Calculated properties

* CsNaPbF₆ in P312, no. 149: r2SCAN meta-GGA electron mass (in the ab plane) 1.4 m_e, electron mass (along c) 1.6 m_e